DFT results

crystal & space group & case & functional & remark & result \\
\hline
TiMo$_{4}$ (0001) & R$\bar{3}$m, #166 & 13.6 Å slab & HSE & - & theoretical E$_{g}$ 0.00 eV \\
YAlN$_{2}$ (0 1 0) & Pna2$_{1}$, #33 & 10.5 Å slab & GGA-PBEsol & - & E$_{vac}$ − E$_{VBM}$ 3.98 eV \\
CdZnGeSe4 & I-4 & Ga substituting for Zn, 1 in 5 & r²SCAN & - & length of lattice vector a 5.556 Å; c-axis lattice parameter 11.80 Å; mean distance between the dopant and its 4 nearest neighbours 2.451 Å; volumetric strain based on volume per atom 1.130 % \\
CaHfGeO$_{5}$ & C2/c, #15 & - & RS-DDH & - & theoretical largest eigenvalue gap in the neighborhood of the Fermi level 6.645 eV; theoretical HOMO-LUMO gap 6.645 eV \\
UFeSi (0 1 0) & Pnma, #62 & 5.8 Å slab & r²SCAN & - & work function Φ 3.97 eV \\
BaAl$_{2}$Si$_{2}$ (1 0 1) & I4/mmm, #139 & 8.0 Å slab & LDA & - & work function Φ 4.06 eV \\
MnSe & Pmm2 & Ag substituting for Mn (7-fold site), 1 in 12 & r²SCAN & doubtful: the moment doesn't fit the electron count, so bands are partly filled on this k-mesh & total magnetic moment per cell 4.5 Bohr magnetons; largest atomic spin magnetic moment 4.384 Bohr magnetons \\
Ag$_{2}$MnCr$_{2}$S$_{6}$ & C2/m, #12 & - & PBEsol+DMFT & - & maximum PM-phase persistent d-shell moment 3.258 Bohr magnetons; largest unscreened (instantaneous) d-shell local moment 3.467 Bohr magnetons \\